First-principles data

Within TASK, CsNa₂AsO₄ (I4̄2m) (remark: doubtful) is found to have a harmonic mean of the directional hole effective masses of 2.027 m₀.
ordered Ag₂GeS₂Te₀.₅Se₀.₅ (Cm) (-1% biaxial strain parallel to (001)) was studied in AM05, where its harmonic mean of the directional hole effective masses equals 0.770 m₀.
Within HSEsol+SOC, CaSiCl₆ (Fm3̄m) (remark: doubtful) is found to have a harmonic mean of the directional hole effective masses of 1.678 m₀.
Within r²SCAN, LiIn2GaI4 (P2/m) is found to have a harmonic mean of the directional hole effective masses of 0.248 m₀.
Cu4CdHgCl8 (Amm2) (on the lattice of Cu4CdHgBr8) was studied in r²SCAN, where its harmonic mean of the directional hole effective masses equals 1.203 m₀.
YBrClI (P1̄) was studied in rVV10, where its harmonic mean of the directional hole effective masses equals 3.667 m₀.
CH3Cl (P21/c) (at 4 GPa) was studied in rev-vdW-DF2, where its harmonic mean of the directional hole effective masses equals 2.025 m₀.
Within LAK, O1-nickel dioxide (P3̄m1) (under uniaxial strain of -1.5% in the [0001] direction) (remark: doubtful) is found to have a harmonic mean of the directional hole effective masses of 3.721 m₀.